compound; space group; theory; average of the 8 shortest interatomic distances from the Na site [Å]
Li2 Na2 O4 Pt1; C2/m; DFT (r2SCAN); 2.576
K3 Na1 Se4 Zn2; Cm; DFT (r2SCAN); 3.304